Computed values

With evGW0@r2SCAN, we obtain for a tellurium dopant on a niobium site in ilmenite NbLiO<sub>3</sub> (1 out of 8) a calculated widest gap in the density of states around E<sub>F</sub> of 2.984 eV and a calculated gap between the highest occupied and lowest unoccupied levels of 1.714 eV. As measured, undoped NbLiO3 (trigonal, R3c) has a band gap of 4.0 eV.